DFT results

BaMgRhAl2 [P4/mmm, no. 123] / r2SCAN meta-GGA / unscreened plasma energy of free electrons: 2.64 eV / least unscreened plasma energy over polarisations: 2.40 eV / lowest plasmon: 11.88 eV / sunlight absorbed by an opaque piece: 57 % / daylight through a 10 nm film: 28 % / width of hyperbolic range: 0.00 eV
Li6TeO6 [R-3, no. 148] / r2SCAN meta-GGA / mean Bader charge (Li): 0.90 e / mean Bader charge (Te): 3.41 e / mean Bader charge (O): -1.46 e
Mn2GaV2Se8 [Imm2, no. 44] / r2SCAN meta-GGA / elastic constant (C44): 32.7 GPa / elastic constant (C55): 32.0 GPa / elastic constant (C66): 15.8 GPa
CaLa3Rh8 [R3m, no. 160] / r2SCAN meta-GGA / shear modulus: 46.2 GPa / Young's modulus: 125 GPa / Poisson ratio: 0.35 / density: 9.60 g/cm³ / hydrostatic bulk modulus: 142 GPa / universal anisotropy index: 0.43